DFT-PBEsol run on LaCu2 (space group P6/mmm) (remark: without LO-TO splitting) finished: highest Γ-point phonon frequency = 191 cm⁻¹
DFT-r2SCAN run on monoclinic ordered Mg₀.₂₅Zn₀.₇₅O (space group Pm), -0.75% biaxial strain in the (010) plane finished: volume = 12 A^3/atom
DFT (LDA) run on orthorhombic ordered PbS₀.₂₅Se₀.₇₅ (space group Pmm2) (remark: doubtful: the gap is so narrow that the bands may be inverted) finished: hole effective mass (harmonic mean over directions) = 0.110 m₀
DFT-PBE run on molybdenum disulfide (MoS₂), nanosheet, +0.5% uniaxial strain in its plane, at right angles to a shortest lattice vector (remark: without LO-TO splitting) finished: highest Γ-point phonon frequency = 458 cm⁻¹
DFT-PBE run on hexagonal tantalum silicide (TaSi) (space group P6₃/mmc) (remark: doubtful) finished: mean Fermi speed = 3.796 10⁵ m/s
PET-MAD-S 1.6 (machine-learned potential) run on orthorhombic ordered Al₀.₈₇₅In₀.₁₂₅N (space group Cmmm) finished: volume = 9 A^3/atom
TPSS run on monoclinic Pb₆S₅Se (space group C2/m), at 4 GPa finished: volume = 25 A^3/atom
DFT-PBE run on cubic silver arsenide (AgAs₃) (space group Pm3̄m) finished: electronic DOS in a window of about ±0.2 eV centered on the Fermi energy = 0.625 states/eV per atom